## Ca5Ga2As6 (Pbam)
HSE results
magnetization M: 0.00 μ_B/atom

## Ca7Cu16MnS16 (P-3m1)
r²SCAN results
magnetization M: 0.00 μ_B/atom

## Heusler DyAg2In
r²SCAN results
remark: 4f moments left out
magnetization M: 0.00 μ_B/atom

## La2 Rh4 Sb3 Sn1 (P4mm)
r²SCAN results
remark: the magnetic order is undecided
magnetization M: 0.07 μ_B/atom

## MgAl(HAsO4)(AsO4)·2H2O (P2_1)
r²SCAN+rVV10 results
magnetization M: 0.00 μ_B/atom

## Cs1 S4 Si1 Sm1 (P2_12_12_1)
r²SCAN+rVV10 results
remark: 4f moments left out
magnetization M: 0.00 μ_B/atom

## Ge5 N2 Sr6 (Pmmn)
r²SCAN results
magnetization M: 0.00 μ_B/atom

## α-MnMoO4 (C2/m)
r²SCAN results
magnetization M: 0.00 μ_B/atom

## cubic BaSnO3
r²SCAN+rVV10 results
magnetization M: 0.00 μ_B/atom

## B2 FeCo
r²SCAN+rVV10 results
magnetization M: 2.40 μ_B/atom
measured: saturation moment per atom 2.5 μB (ordered CsCl type, 298 K, atomically ordered, approximate value)

## Mg2 Sc3 Tc1 (Cmmm)
r²SCAN+rVV10 results
magnetization M: 0.00 μ_B/atom

## Cl4 Sr1 Zn1 (I4_1/a)
HSE results
magnetization M: 0.00 μ_B/atom